First-principles data

At the rev-vdW-DF2 level, Po3AsP [P2/c] (+0.75% biaxial strain in the (100) plane) shows an elastic strain energy of 0.743 meV atom⁻¹ and an average in-plane stress (tensile positive) of 0.522 GPa.

At the PET-OMAD-S (machine-learned potential) level, Zn2PN3 [Cmc21] (+2.4% uniaxial strain along [100]) shows an elastic strain energy of 4.667 meV atom⁻¹ and a uniaxial stress (tension positive) of 5.905 GPa.

At the PBEsol level, AlInCaSe4 [I-4] (+1% biaxial strain in the (100) plane) shows an elastic strain energy of 0.718 meV atom⁻¹ and an average in-plane stress (tensile positive) of 0.450 GPa.

At the MACE-MPA-0 (machine-learned potential) level, Cu3Ti2 [P4/nmm] (+1.2% biaxial strain in the (001) plane) shows an elastic strain energy of 2.310 meV atom⁻¹ and an average in-plane stress (tensile positive) of 2.247 GPa.